DFT results

According to optB88-vdW//r2SCAN+rVV10, HfI4 adsorbed on a full inhibitor layer of butanethiol (bound by BuSH + OH* → C4H9S* + H2O; 3.3 per nm²), less one molecule per cell, on amorphous HfO2 with 6.7 OH/nm² (1.19 nm² surface unit cell) (remark: not checked against measurements; one patch of a glass that a learned potential made) has a molecular ΔE_ads (negative for binding) of -1.59 eV.
At the optB88-vdW//r2SCAN+rVV10 level, dichlorobis(cyclopentadienyl)hafnium adsorbed on amorphous TiO2 with 4.1 OH per nm² (1.46 nm² cell) (remark: not checked against measurements; one patch of a glass that a learned potential made) shows a molecular ΔE_ads (negative for binding) of -1.49 eV.
According to ωB97M-V//r2SCAN+rVV10, benzenethiol adsorbed on methylated amorphous SiO2 as a model for SiOCH, with 2.8 Si–CH3 nm⁻² and 1.4 OH nm⁻² (1.45 nm² surface unit cell) (remark: not checked against measurements; one patch of a glass that a learned potential made; the slab may have a lower form) has a molecular ΔE_ads (negative for binding) of -0.88 eV.
At the r2SCAN+rVV10 level, bis(ethylcyclopentadienyl)ruthenium adsorbed on a full inhibitor layer of butanal (bound by butanal → C4H8O*; 0.9 per nm²) on a-Si3N4 with an areal density of 4.3 per nm² for NH2 and 4.3 per nm² for NH (1.16 nm² surface unit cell) (remark: not checked against measurements; one patch of a glass that a learned potential made; the slab has a lower form) shows a molecular ΔE_ads (negative for binding) of -1.07 eV.
According to r2SCAN+rVV10, tricarbonyl(trimethylenemethane)ruthenium adsorbed on a full inhibitor layer of acetic acid (bound by AcOH + OH* → C2H3O2* + H2O; 5.6 per nm²), less one molecule per cell, on Cu2O(100) with 5.6 bridging OH/nm² (model of native copper oxide) (1.43 nm² surface unit cell) (remark: not checked against measurements) has a molecular ΔE_ads (negative for binding) of -0.71 eV.
According to rev-vdW-DF2//r2SCAN+rVV10, bis(ethylcyclopentadienyl)ruthenium adsorbed on a full inhibitor layer of 1,3-dimethylimidazol-2-ylidene (bound by IMe → C5H7N2* + ½ H2; 3.4 per nm²) on clean (100)-oriented TiN surface (1.78 nm² surface unit cell) (remark: not checked against measurements; its electronic state is in doubt) has a molecular ΔE_ads (negative for binding) of -0.68 eV.
At the optB88-vdW//r2SCAN+rVV10 level, TaCl5 adsorbed on a full inhibitor layer of butanethiol (bound by BuSH → C4H9* + S* + ½ H2; 2.7 per nm²) on bare W(110) surface (1.48 nm² surface unit cell) (remark: not checked against measurements; it binds more strongly between the inhibitors) shows a molecular ΔE_ads (negative for binding) of -0.98 eV.
At the r2SCAN+rVV10 level, MoO2Cl2 adsorbed on a full inhibitor layer of tris(dimethylamino)(methyl)silane (bound by SiMe(NMe2)3 + H* → SiC5H15N2* + C2H7N; 1.8 per nm²) on amorphous Al2O3 with 7.2 OH/nm² (1.11 nm² surface unit cell) (remark: not checked against measurements; one patch of a glass that a learned potential made; the slab has a lower form) shows a molecular ΔE_ads (negative for binding) of -1.28 eV.
According to rev-vdW-DF2//r2SCAN+rVV10, RuO4 adsorbed on a full inhibitor layer of trimethylamine (bound by NMe3 → C3H8N* + ½ H2; 3.2 per nm²) on bare Ru(0001) surface (1.57 nm² surface unit cell) (remark: not checked against measurements) has a molecular ΔE_ads (negative for binding) of -3.69 eV.
According to optB88-vdW//r2SCAN+rVV10, tetrakis(tert-butoxo)hafnium adsorbed on a full inhibitor layer of acetic acid (bound by AcOH → C2H3O2* + ½ H2; 6.7 per nm²) on bare Cu(111) surface (1.48 nm² surface unit cell) (remark: not checked against measurements) has a molecular ΔE_ads (negative for binding) of -0.93 eV.
According to r2SCAN+rVV10, bis(ethylbenzene)molybdenum adsorbed on a full inhibitor layer of butanal (bound by butanal → C4H7O* + ½ H2; 5.9 per nm²) on bare Mo(110) surface (1.54 nm² surface unit cell) (remark: not checked against measurements) has a molecular ΔE_ads (negative for binding) of -0.67 eV.
At the r2SCAN+rVV10 level, Hf(NO3)4 adsorbed on hydroxylated m-ZrO2(-111), bridging OH coverage 4.5 nm⁻² (1.33 nm² surface unit cell) (remark: not checked against measurements; includes a rearrangement of the surface; the adsorbed molecule has a nearly broken bond) shows a molecular ΔE_ads (negative for binding) of -3.73 eV.
At the rev-vdW-DF2//r2SCAN+rVV10 level, butanethiol adsorbed on Si(110), with one H on each top Si atom (1.25 nm² cell) (remark: not checked against measurements) shows a molecular ΔE_ads (negative for binding) of -0.39 eV.
At the r2SCAN+rVV10 level, MoF6 adsorbed on OH-terminated a-WO3 (4.1 OH/nm²) as a model for tungsten native oxide (1.46 nm² surface unit cell) (remark: not checked against measurements; one patch of a glass that a learned potential made) shows a molecular ΔE_ads (negative for binding) of -0.53 eV.